compound; space group; system; method; remark; result
α-Al2O3; R-3c, No. 167; Ga_{Al}-V_{O} associate, total magnetic moment 0 μB for q = 0 and 1 μB for q = -1; HSE; such values missed their lab check; emission width at 0 K (hole capture at charge -1) 0.68 eV
indium gallium zinc oxide (InGaZnO4); P2/m, No. 10; Mg_{Zn}-V_{In} associate, cations ordered, In site, first shell of 6 O with mean distance 2.19 Å, m_tot = 1 μB at q = -2 and 0 μB at q = -3; HISS; "the same atoms are lower as another defect; the pair isn't bound at some charges; such values missed their lab check"; emission width at 0 K (hole capture at charge -3) 0.53 eV
cubic BAs; F-43m, No. 216; Cr_{B} center, total magnetic moment 3 μB for q = 0 and 4 μB for q = -1; DD-r²SCAN; such values missed their lab check; "emission width at 0 K (electron capture at charge 0) 0.10 eV; emission width at 0 K (hole capture at charge -1) 0.12 eV"
ordered Hf0.5Zr0.5O2; Pc, No. 7; V_{O}-H_{i} associate, O position, neighbour shell 2 Hf + 2 Zr averaging 2.19 Å, spin moment 0 μB at q = -1, 1 μB at q = -2, metastable at q = -2; DD-r²SCAN; "the host also self-traps holes; such values missed their lab check"; emission width at 0 K (hole capture at charge -2) 0.48 eV
β-Ga2O3; C2/m; S on O's site next to a vacancy of O, on the O site with 3 Ga neighbours at a mean 1.91 Å and the O site with 3 Ga neighbours at a mean 1.91 Å, net spin 0 μB at charge +2 and 1 μB at charge +1, in a metastable form at charge +2; HISS; "one charge is never the lowest (negative U); one vibration describes it poorly; the host also self-traps holes; such values missed their lab check"; emission width at 0 K (hole capture at charge +1) 0.50 eV
bixbyite In2O3; -; Co_{In} center, In site, CN = 6 (O), d_avg = 2.18 Å, M = 3 μB (q = +1), 4 μB (q = 0), metastable at q = +1; HISS; such values missed their lab check; emission width at 0 K (electron capture at charge +1) 0.57 eV
monoclinic HfO2; P2_1/c, No. 14; W_{i} center, total magnetic moment 1 μB for q = +1 and 0 μB for q = 0; HSE; "the spin is unsure; the host also self-traps holes; such values missed their lab check"; emission width at 0 K (hole capture at charge 0) 0.47 eV
monoclinic ZrO2; P2_1/c, No. 14; Sn_{Zr} center, total magnetic moment 1 μB for q = -1 and 0 μB for q = -2; r²SCAN; "one charge is never the lowest (negative U); the host also self-traps holes; such values missed their lab check"; emission width at 0 K (hole capture at charge -2) 0.55 eV